DFT-LDA predicts that CuHf2Bi3 (P-4m2) has a density of states within about 0.4 eV of the Fermi level of 0.588 states/eV per atom.

HISS predicts that a nanosheet of RhBr3 (C2/m) (4L) has a calculated smallest direct gap of 3.397 eV.

optPBE-vdW predicts that CrB-type YGe(100) (4.2 Å slab) has a work function of 3.83 eV.

PET-OMAD-S (machine-learned potential) predicts that V_Mg^{×} (site 3 of 3) in ordered Mg2.5Zn0.5Ag2 (P4/mmm) (40-atom supercell, referenced to the pure elements) has a formation energy of 1.16 eV.

HSE06 hybrid DFT gives Hf3Cu4Si2(10-10) (P-62m) (16.2 Å slab) a density of states within about 0.2 eV of the Fermi level of 0.321 states/eV per atom.

DFT-LDA gives Se_S^{×} (site 2 of 3) in Ge7S3SeTe3 (P1) (70 atoms/cell) a calculated gap between filled and empty levels of 0.074 eV.

HSEsol predicts that Ru_Si (site 2 of 3) in orthorhombic BaSi2 (Pnma) (1 of 16 replaced) has a calculated widest gap near the Fermi level of 0.290 eV and a calculated gap between filled and empty levels of 0.290 eV. Experimentally, undoped BaSi2 (orthorhombic, BaSi2 type, Pnma) has a band gap of 1.3 eV (300 K, indirect; one of two listed values).

DFT (PBEsol) gives V_Mn^{×} (site 2 of 2) in LiMnPO5 (P-1) (32-atom supercell, referenced to the pure elements) a formation energy of 7.97 eV.